DFT results

- yttrium thiophosphate (space group I41/acd): r2SCAN with HSE06 band edges n type limit below conduction band 0.64 eV
- BaInGaF6 (space group P3m1): r2SCAN with HSE06 band edges n type limit below conduction band 3.01 eV
- C8H6Cl2O4 (space group Pnma): r2SCAN+rVV10 with HSE06 band edges n type limit below conduction band -0.41 eV
- Sr4Ta2O9 (space group P63/m): r2SCAN with HSE06 band edges (remark: only lower bounds) n type limit below conduction band 0.74 eV
- CsLiSO4 (space group Pnma): r2SCAN with HSE06 band edges (remark: only lower bounds; The perfect crystal gains by a distortion that a defect or a carrier set off in another calculation, so it is probably unstable at 0 K, and these numbers are for the undistorted form) n type limit below conduction band 1.95 eV
- KAuSe (space group Cmcm): r2SCAN+rVV10 with HSE06 band edges n type limit below conduction band 1.20 eV
- HgPbP14 (space group Pnma): r2SCAN with HSE06 band edges n type limit below conduction band 0.35 eV
- Sr2VN3 (space group C2/c): r2SCAN with HSE06 band edges n type limit below conduction band -0.89 eV
- stephanite (Ag5SbS4): r2SCAN with HSE06 band edges n type limit below conduction band 0.58 eV
- Ba3Sb2S7 (space group C2/c): r2SCAN+rVV10 with HSE06 band edges n type limit below conduction band 1.20 eV
- Sr3Ge2B6O16 (space group P-1): r2SCAN with HSE06 band edges (remark: only lower bounds) n type limit below conduction band 2.30 eV